DFT results

## Ga7AlAs8 in F-43m, no. 216, H_As, ordered alloy, 16e, Ga×4 at 2.46 Å on average
hybrid DFT (HSE06) results
H–Ga nearest-neighbour bond length for charge +2: 1.62 Å
off-center displacement of H (charge state +2): 0.73 Å
H–Ga nearest-neighbour bond length for charge 0: 1.55 Å
off-center displacement of H (charge state 0): 0.98 Å
H–Ga nearest-neighbour bond length for charge -2: 1.56 Å
off-center displacement of H (charge state -2): 1.06 Å